Calculated properties

compound, system, theory, remark, first VDE of the corresponding monoanion [eV]
gaseous CF3Br, name: bromotrifluoromethane, ωB97M-V//ωB97X-D3(BJ), not checked against measurements; spin-contaminated, 3.09